N2H4 adsorbed on Ir(111) precovered with 13.6 F per nm², 1.03 nm² cell by rev-vdW-DF2 => shortest bond from adsorbate N to surface Ir 2.12 Å, N-H bond length within the adsorbate 1.04 Å, N-N bond length within the adsorbate 1.48 Å